When a surface C atom (bonded to 3 H, and to N of the adsorbate; 2.3 Å above the adsorbate-free surface's top heavy atom) beside reacted Sn(NMe2)4 (split into C7H21N3Sn (with CH3 from the slab, with no bond to the surface) and C2H6N (on Si)) on α-cristobalite SiO2(101) with 4.9 Si-CH3 per nm² (coverage 0.61 per nm²) is calculated with r2SCAN on r2SCAN+rVV10 geometries (remark: other products may be lower), the ground-state q_Bader(C) is 0.34 e and the net Bader charge of the core-ionized carbon atom, core-hole charge included is -0.79 e.